Calculated properties

With r2SCAN meta-GGA, we obtain for neutral O(i) in MnCoPd6 in P4/mmm (periodic cell with 32 atoms) a maximum change in position of a host atom of 0.211 angstrom.

Calculations on neutral Au(i) in SrAu10Zn2 in P-1 (periodic cell with 26 atoms) with r2SCAN meta-GGA yield a maximum change in position of a host atom of 0.485 angstrom.

With r2SCAN meta-GGA, we obtain for a neutral Al interstitial in LaFeAl11 in P-1 (26-atom cell) a maximum change in position of a host atom of 1.821 angstrom.

Calculations on neutral Mg(P) (site 1 of 3) in Mg5P8 in C2/m (periodic cell with 26 atoms) with r2SCAN meta-GGA yield a maximum change in position of a host atom of 0.379 angstrom.

With r2SCAN meta-GGA, we obtain for neutral Cu(i) in BaSrAl4O8 in P-31m (periodic cell with 42 atoms) a maximum change in position of a host atom of 0.227 angstrom.

Calculations on neutral Al(i) in Ga3Al4As6Sb in Imm2 (periodic cell with 28 atoms) with r2SCAN meta-GGA yield a maximum change in position of a host atom of 0.190 angstrom.

Calculations on neutral H(i) in ZnO in R3m (periodic cell with 32 atoms) with r2SCAN meta-GGA yield a maximum change in position of a host atom of 0.612 angstrom.

Calculations on a neutral O interstitial in Zr2O in P-3m1 (27-atom cell) with r2SCAN meta-GGA yield a maximum change in position of a host atom of 2.460 angstrom.